DFT-HSE06 predicts that an N dangling bond (backed by two Si) near the interface of nitrided SiO2 on Si(001) (2.0 Å into the amorphous SiO2 from interface 2) (remark: one site in one model; one charge is only metastable; this method missed its lab check) has a vertical transition level relative to the Si valence band maximum, q = 0 → -1 of 0.85 eV, a relaxation energy after the vertical transition from charge 0 to -1 of 1.09 eV and a configuration-coordinate difference ΔQ between the 0 and -1 charge states of 2.3 amu^½ Å.
DFT-HSE06 predicts that a Si DB with two Si and one O nearest neighbours near the interface of Si(001)/SiO$_{2}$/HfO$_{2}$:La (0.5 Å into the Si from interface 1, the upper (001) face of Si against SiO2) (remark: one site in one model; this method failed its lab check; includes rebonding) has a vertical transition level relative to the Si valence band maximum, q = -1 → 0 of 0.60 eV, a relaxation energy after the vertical transition from charge -1 to 0 of 0.52 eV and a configuration-coordinate difference ΔQ between the 0 and -1 charge states of 6.4 amu^½ Å.